Calculated properties

Within r2SCAN+rVV10, Cs2Cd3Te4 (Pnma) (temperature: 100) is found to have a c-axis lattice thermal conductivity at 100 K from the Boltzmann transport equation with r2SCAN of 0.91 W m⁻¹ K⁻¹.